Simulation summary

| Crystal | Symmetry | Method | Result |
|---|---|---|---|
| CuAu4Al | Cmmm, #65 | r²SCAN | imaginary dielectric function ε_2 (interband only) at 0.5 eV 69; imaginary dielectric function ε_2 (interband only) at 0.75 eV 43; imaginary dielectric function ε_2 (interband only) at 1 eV 22; imaginary dielectric function ε_2 (interband only) at 1.25 eV 13; imaginary dielectric function ε_2 (interband only) at 1.5 eV 11; imaginary dielectric function ε_2 (interband only) at 2 eV 5.6 |
| Ta2Rh5Ge | Pbam, #55 | r²SCAN | ρλ product along the least favorable axis 19.6 ×10⁻¹⁶ Ω m² |
| Pu3O8 | Cmcm | r²SCAN shifted to the HSE06 gap | refractive index for 589 nm light polarised parallel to the a-axis 2.25; refractive index n_b at 589 nm 3.83; refractive index n_c at 589 nm 2.91 |
| Sc2PdGa2 | P4/mbm, #127 | r²SCAN | Drude plasma frequency 3.39 eV; RMS Fermi velocity 3.65 ×10⁵ m/s; resistivity–mean free path product (ρλ) 16.4 ×10⁻¹⁶ Ω m²; plasma frequency along the direction where it is lowest 2.55 eV; ω_p,max 4.63 eV; electrical resistivity times electron mean free path (ρ·λ) for transport along the best axis 8.90 ×10⁻¹⁶ Ω m² |
| C6H6N4Ni | Pbcn, #60 | r²SCAN+rVV10 | C–H nearest-neighbor distance 1.08 Å; C–N nearest-neighbor distance 1.33 Å; Ni–N nearest-neighbor distance 1.87 Å |
| La2HfPt3Ge4 | P-4m2, #115 | r²SCAN | PDOS(E_F) of lanthanum 5d orbitals per eV per atom of La 0.41; PDOS(E_F) of lanthanum 4f orbitals per eV per atom of La 0.078; PDOS(E_F) of hafnium 5d orbitals per eV per atom of Hf 0.83; PDOS(E_F) of platinum 5d orbitals per eV per atom of Pt 0.23; PDOS(E_F) of germanium 4s orbitals per eV per atom of Ge 0.030; PDOS(E_F) of germanium 4p orbitals per eV per atom of Ge 0.24 |
| La4ZnIn3 | P4/mmm, #123 | r²SCAN | single-crystal elastic constant C11 67.8 GPa; single-crystal elastic constant C12 37.1 GPa; single-crystal elastic constant C13 43.5 GPa; single-crystal elastic constant C33 65.5 GPa; single-crystal elastic constant C44 38.1 GPa; single-crystal elastic constant C66 36.7 GPa |
| AlSe | C2/m, #12 | HSE06 | calculated band-gap energy 2.30 eV |
| C12H36AgBiI12N4 | P-1, #2 | r²SCAN+rVV10 | convex hull distance ΔE_hull 63 meV/atom; cohesion energy 3.58 eV/atom; ρ 3.54 g/cc; E_form (SOC) -0.250 eV/atom |
| La2Ni3RhGa4 | P-4m2 | r²SCAN | bulk modulus B 112 GPa |
| La2Ni16Al | R3m | r²SCAN | 5d orbital population per La atom (occupied states) 2.5; occupied La 5d band center relative to the Fermi level -2.91 eV; 4f orbital population per La atom (occupied states) 0.2; occupied La 4f band center relative to the Fermi level -1.87 eV; 3d orbital population per Ni atom (occupied states) 8.8; occupied Ni 3d band center relative to the Fermi level -2.04 eV |
| BiNiB3O7 | Aem2, #39 | r²SCAN+U | calculated minimum direct band gap 3.15 eV; calculated band gap including spin-orbit coupling 2.70 eV |
| La3Au4Zn4 | Immm, #71 | r²SCAN | ΔE_f -0.68 eV/atom |
| ZrFePd6 | P4/mmm, #123 | r²SCAN | iron site moment 3.67 Bohr magnetons |
| La2MnAlO6 | P4/mmm, #123 | r²SCAN+U | size of the Al NMR quadrupolar coupling C_Q 4.52 MHz; highest Al NQR frequency 1.36 MHz |
| LaScZn2In2 | P3m1, #156 | r²SCAN | reflectivity (450 nm) 51 %; reflectivity (550 nm) 53 %; reflectivity (633 nm) 56 %; reflectivity (650 nm) 57 % |